Computed values

crystal; system; theory; remark; isotropic ⁴⁷Ti hyperfine coupling a [MHz]; axial ⁴⁷Ti hyperfine coupling b (A∥ = a + 2b) [MHz]; quadrupole coupling eQVzz/h of ⁴⁷Ti [MHz]; net spin on the atom (in its Voronoi cell) [electrons]
anatase titanium dioxide; aluminum-hydrogen pair (Al_Ti–Hᵢ), charge +1, spin 1/2, about Cs symmetry, nucleus: Ti with 6 O at 1.85 to 2.08 Å, 2.08 Å from the atom with the most spin; DD-PBE0 on HSE06 geometries; a lower, rearranged state exists; 2.93; -0.19; 20.0; -0.023